Calculated properties

The metal atom (of those within 4 Å) whose 1s level changes most at interstitial H (charge +1) in low-density amorphous InGaZnO4 (5.24 g/cm³) was studied in LAK ΔSCF on r2SCAN geometries (remark: not checked against measurements; a learned potential made the glass; without the cell's charged background, about 0.2 eV higher per unit of positive charge; some sites include a lasting rearrangement of the glass), where its ΔE_B(Zn 2p) relative to the Zn average in the defect-free film (mean of the 4 sites coordinated to 3 O) equals 0.58 eV and its ΔE_B(Zn 2p) relative to the Zn average in the defect-free film (mean of the 10 sites coordinated to 4 O) equals 0.30 eV.